DFT results

1. CCHCHCHCCHCHC adsorbed on N-precovered Rh(111) with 4.0 N atoms per nm², in-plane cell area 1.01 nm²: optB88-vdW//rev-vdW-DF2 (remark: the same calculation in rev-vdW-DF2 missed its lab check on clean surfaces; the layer rearranges into a higher form than its reference, and a lower one may exist) ΔE_form (ref. CH4(g) and H2(g)) 8.63 eV, weakening of adsorption relative to the clean surface (positive if weaker) 0.97 eV
2. Si-terminated PtSi(011) slab (axes b < a < c) carrying adsorbed CH2: RPBE//rev-vdW-DF2 (remark: the same calculation in rev-vdW-DF2 missed its lab check) ΔE_form (ref. CH4(g) and H2(g)) 1.31 eV
3. CH3C(O)CC(CH3)O adsorbed on Mo(110): optB88-vdW//rev-vdW-DF2 (remark: the same calculation in rev-vdW-DF2 missed its lab check) formation energy E_f with respect to gaseous CH4, H2O and H2 2.29 eV
4. oxygen vacancy in low-density amorphous InGaZnO4 (5.53 g/cm³), mean over 3 sites with 1 In + 1 Ga + 1 Zn around the O site, Fermi level at the conduction band minimum, against ½O2: HSE (remark: a learned potential made the glass; not checked against measurements) formation energy in charge state +2 4.19 eV